We ran r²SCAN on MgAuAl in P-62m and found that its formation energy from the elements is -0.49 eV per atom.
We ran r²SCAN on Hf2ZrBi in #11 and found that its formation energy from the elements is -0.26 eV per atom.